At the r²SCAN level, an extra H atom in amorphous Ti37Al27C36 (in one cell, at the most stable site, with nearby atoms Ti 1.83, Ti 1.94, Ti 1.99 Å away) (remark: a learned potential made the glass) shows a hydrogen vibrational wavenumber in the fixed host (lowest of three modes) of 706 cm⁻¹, a frozen-host H vibrational frequency ν_2 (second of three in ascending order) of 1167 cm⁻¹ and an ω_max of the three H vibrational modes in the frozen-host approximation of 1401 cm⁻¹. According to rev-vdW-DF2, the transition state for diffusion of H into the Rh(100) surface (1.7 H atoms/nm², between its most stable site up to 2.15 Å deep and that 2.15 to 4.3 Å deep) has a H vibrational frequency (lower of two transverse modes, frozen lattice) of 1537 cm⁻¹ and a higher frequency of the two H modes orthogonal to the reaction coordinate in a rigid host of 1610 cm⁻¹. According to rev-vdW-DF2, interstitial H in the subsurface of Si-terminated IrSi(011) (axes b < a < c, the most weakly bound atom of an adsorbed layer of 10.2 H atoms/nm² (8 per cell), with the others left on the surface, most stable site 2.15 to 4.3 Å deep) (remark: a whole plane shifted sideways, so it may depend on the slab's size) has a ν_min(H) (lowest of 3 modes, fixed host) of 461 cm⁻¹, a wavenumber ν̃ of the second highest of three localised hydrogen vibrations in a static lattice of 649 cm⁻¹ and a H vib. freq. (fixed host, max. of 3 modes) of 941 cm⁻¹. At the rev-vdW-DF2 level, the transition state for diffusion of H into the Ru/Si-terminated CsCl-type RuSi(110) surface (1.4 H atoms/nm², between its most stable site on the surface and that up to 2.15 Å deep) shows a H vibrational frequency (lower of two transverse modes, frozen lattice) of 353 cm⁻¹ and a higher frequency of the two H modes orthogonal to the reaction coordinate in a rigid host of 996 cm⁻¹. At the rev-vdW-DF2 level, atomic H on the Mo(110) surface (the most weakly bound atom of an adsorbed layer of 10.7 H atoms/nm² (6 per cell), with the others left on the surface, most stable site) shows a ν_min(H) (lowest of 3 modes, fixed host) of 774 cm⁻¹, a wavenumber ν̃ of the second highest of three localised hydrogen vibrations in a static lattice of 823 cm⁻¹ and a H vib. freq. (fixed host, max. of 3 modes) of 1187 cm⁻¹. At the rev-vdW-DF2 level, atomic H on the Al/Rh-terminated RhAl(110) surface (the most weakly bound atom of an adsorbed layer of 10.6 H atoms/nm² (8 per cell), with the others left on the surface, most stable site) shows a ν_min(H) (lowest of 3 modes, fixed host) of 416 cm⁻¹, a wavenumber ν̃ of the second highest of three localised hydrogen vibrations in a static lattice of 585 cm⁻¹ and a H vib. freq. (fixed host, max. of 3 modes) of 1763 cm⁻¹. At the rev-vdW-DF2 level, H absorbed interstitially just beneath the Al3Sc(111) surface with Al/Sc termination (the most weakly bound atom of an adsorbed layer of 10.3 H atoms/nm² (9 per cell), with the others left on the surface, most stable site up to 2.15 Å deep) shows a ν_min(H) (lowest of 3 modes, fixed host) of 917 cm⁻¹, a wavenumber ν̃ of the second highest of three localised hydrogen vibrations in a static lattice of 962 cm⁻¹ and a H vib. freq. (fixed host, max. of 3 modes) of 1526 cm⁻¹. At the rev-vdW-DF2 level, atomic hydrogen incorporated interstitially just below the (111)-oriented Ir surface (the most weakly bound atom of an adsorbed layer of 10.3 H atoms/nm² (6 per cell), with the others left on the surface, most stable site 2.15 to 4.3 Å deep) shows a ν_min(H) (lowest of 3 modes, fixed host) of 520 cm⁻¹, a wavenumber ν̃ of the second highest of three localised hydrogen vibrations in a static lattice of 549 cm⁻¹ and a H vib. freq. (fixed host, max. of 3 modes) of 569 cm⁻¹. At the rev-vdW-DF2 level, the H adatom on the mixed Ni/Si-terminated NiSi(111) surface (axes b < a < c, the most weakly bound atom of an adsorbed layer of 10.4 H atoms/nm² (8 per cell), with the others left on the surface, most stable site) (remark: metastable, as a structure with two adatoms bonded lies lower) shows a ν_min(H) (lowest of 3 modes, fixed host) of 610 cm⁻¹, a wavenumber ν̃ of the second highest of three localised hydrogen vibrations in a static lattice of 662 cm⁻¹ and a H vib. freq. (fixed host, max. of 3 modes) of 2017 cm⁻¹.